Relaxed structures from a DFT study of the gas-phase reaction MoOF4 + Si(OSiH3)3 → MoF4 + Si(O)(OSiH3)3; second reactant: a molecular model of an E′ centre, surface modeled: silica

They can include metastable forms and fragments. Learned potentials proposed many of the starting structures.

An intermediate (4 F, 9 H, 1 Mo, 4 O and 4 Si atoms, doublet), relaxed in ωB97X-D3(BJ):
22
pbc="F F F"
Mo 0.704 2.243 0.975
F 0.07 3.136 2.486
F 1.628 1.547 -0.537
F 2.179 1.775 1.953
F 0.69 3.855 0.108
O -0.646 1.103 0.79
Si -0.57 1.081 -2.706
H 0.76 0.877 -3.318
H -0.66 2.413 -2.059
H -1.633 0.948 -3.728
O -0.848 -0.087 -1.567
Si -0.701 -0.395 -0.006
O 0.658 -1.152 0.387
Si 2.162 -1.477 -0.239
H 2.39 -2.932 -0.062
H 2.183 -1.136 -1.679
H 3.173 -0.709 0.517
O -1.983 -1.158 0.571
Si -2.313 -2.249 1.771
H -1.787 -3.579 1.382
H -1.672 -1.801 3.031
H -3.783 -2.301 1.929

The reactants' complex (4 F, 9 H, 1 Mo, 4 O and 4 Si atoms, doublet), relaxed in ωB97X-D3(BJ):
22
pbc="F F F"
Mo -2.495 1.917 -0.855
F -1.352 3.158 -0.13
F -3.516 1.369 -2.279
F -1.06 1.351 -1.864
F -3.807 3.17 -0.578
O -2.751 0.791 0.295
Si 3.265 -2.104 0.898
H 4.438 -1.8 1.751
H 3.721 -2.546 -0.445
H 2.455 -3.18 1.521
O 2.365 -0.728 0.768
Si 1.198 -0.094 -0.184
O 0.186 0.766 0.774
Si 0.22 1.543 2.23
H 1.136 2.708 2.169
H -1.16 1.998 2.519
H 0.671 0.611 3.293
O 0.369 -1.321 -0.868
Si -0.724 -1.786 -2.005
H -0.692 -3.266 -2.075
H -2.086 -1.348 -1.609
H -0.379 -1.21 -3.327

An intermediate (4 F, 9 H, 1 Mo, 4 O and 4 Si atoms, doublet), relaxed in ωB97X-D3(BJ):
22
pbc="F F F"
Mo 0.475 2.497 0.005
F 0.88 1.47 -1.546
F 0.281 3.743 1.379
F -0.266 3.734 -1.123
F 2.28 2.544 0.309
O -0.52 1.207 0.711
Si -1.818 0.108 -2.343
H -3.132 -0.457 -2.728
H -0.826 -0.122 -3.414
H -1.961 1.555 -2.05
O -1.343 -0.672 -0.963
Si -0.53 -0.461 0.396
O 1.011 -0.902 0.311
Si 2.181 -1.231 -0.821
H 2.793 -2.525 -0.434
H 1.558 -1.349 -2.159
H 3.197 -0.159 -0.787
O -1.266 -1.145 1.64
Si -0.837 -1.815 3.091
H -0.228 -3.146 2.855
H 0.138 -0.928 3.772
H -2.069 -1.947 3.899

The reactants' complex (4 F, 9 H, 1 Mo, 4 O and 4 Si atoms, doublet), relaxed in ωB97X-D3(BJ):
22
pbc="F F F"
Mo -1.404 2.693 -1.377
F -2.478 4.177 -1.259
F 0.192 1.96 -1.919
F -0.46 3.446 0.008
F -1.843 2.695 -3.159
O -2.29 1.485 -0.732
Si -0.246 1.125 2.264
H -0.383 -0.03 3.185
H -1.541 1.839 2.163
H 0.805 2.043 2.766
O 0.137 0.592 0.747
Si 1.28 -0.333 0.024
O 0.558 -1.263 -1.106
Si -0.867 -1.529 -1.886
H -0.724 -2.772 -2.681
H -1.966 -1.68 -0.901
H -1.176 -0.396 -2.794
O 1.944 -1.299 1.164
Si 2.493 -2.845 1.329
H 1.365 -3.8 1.182
H 3.521 -3.137 0.299
H 3.085 -2.972 2.682
